compound	case	functional	result
cubic rocksalt (B1) ZnO with 4.17% manganese substitution on the cation sublattice	stress-free, one quasi-random Zn46Mn2O48 cell	r2SCAN+rVV10	effective coordination number of Zn 6.0; mean bond length of Zn 2.128 Å; effective coordination number of Mn 6.0; mean bond length of Mn 2.172 Å; effective coordination number of O 6.0; mean bond length of O 2.130 Å
wurtzite-type ZnO substituted with sodium on 8.33% of the cation sites and compensating oxygen vacancies on 4.17% of the oxygen sites	stress-free, one quasi-random Zn44Na4O46 cell	r2SCAN+rVV10	effective coordination number of Zn 3.9; mean bond length of Zn 1.960 Å; effective coordination number of Na 3.4; mean bond length of Na 2.195 Å; effective coordination number of O 3.9; mean bond length of O 1.967 Å
B3-type ZnO with cation-site occupancies of 4.17% Li and 4.17% Y	stress-free, one quasi-random Zn44Li2Y2O48 cell	r2SCAN+rVV10	effective coordination number of Zn 4.0; mean bond length of Zn 1.966 Å; effective coordination number of Y 4.0; mean bond length of Y 2.131 Å; effective coordination number of Li 3.9; mean bond length of Li 1.961 Å